According to DFT-r2SCAN, Sn$_{2}$Cd$_{3}$Te$_{5}$ (R-3m) has a density of 6.775 g/cm³, a mean distance to the nearest neighbour of 3.081 Å, a lattice constant a of 4.387 Å, a lattice constant c of 53.51 Å and a mean distance from the Cd site to its 6 nearest neighbours of 3.064 Å. At the DFT-PBEsol level, Fe2Co2Cu5Au3 (Cm) shows a volume of 12.8 Å³/atom. According to r2SCAN+rVV10, Mo2ZrSnS8 (P2/m) has a formation energy of -0.92 eV/atom. At the DFT-r2SCAN level, SrScAgTe$_{3}$ (Cmcm) shows a bulk modulus of 41 GPa. According to DFT-PBEsol, ScHfCu$_{4}$Ga$_{2}$ (P4/mmm) has a volume of 15.0 Å³/atom. According to DFT-r2SCAN, Pt$_{3}$Cu$_{2}$Al (Cmmm) has a density of states within about 0.4 eV of the Fermi level of 0.343 states/eV per atom, a shear modulus (Hill average) of 70.23 GPa, a Young's modulus (Hill average) of 189.8 GPa, a Poisson's ratio (Hill average) of 0.351, a longitudinal speed of sound in a polycrystal of 4.518 km/s and a transverse speed of sound in a polycrystal of 2.165 km/s. In the lab, unstrained CdSe (P63mc) shows a hole mass of 0.6 m_e (density-of-states). According to OFR2, zinc-blende CdSe (F-43m) (+0.75% uniaxial strain along [111]) has a hole mass (harmonic mean over directions) of 0.194 m_e, an energy relative to the unstrained cell of 0.114 meV/atom and a uniaxial stress, positive in tension of 0.411 GPa. According to DFT (LDA), B2 CaHg has a volume of 24.4 Å³/atom. At the DFT-HSE06 level, In3As2Sb (P-3m1) shows a calculated band gap of 0.00 eV. According to SevenNet-l3i5 (machine-learned potential), Co4IrNiAl6 (P4mm) has a shear modulus (Hill average) of 74.19 GPa, a Young's modulus (Hill average) of 194.4 GPa, an elastic constant C11 of 229.9 GPa, an elastic constant C12 of 130.6 GPa, an elastic constant C13 of 142.9 GPa and an elastic constant C33 of 246.3 GPa. At the DFT-PBEsol level, Fe$_{7}$Ni (Cmmm) (+3.6% biaxial strain in the (001) plane, other dimensions held) shows a magnetic moment of 2.12 μB/atom. At the DFT-r2SCAN level, Nb$_{8}$CuNi$_{3}$Ga$_{12}$ (R-3m) shows a calculated band gap of 0.00 eV.